Calculated properties

monoclinic NaIn2GaI4 [P2/m]; rev-vdW-DF2; volume: 38.6 Å³/atom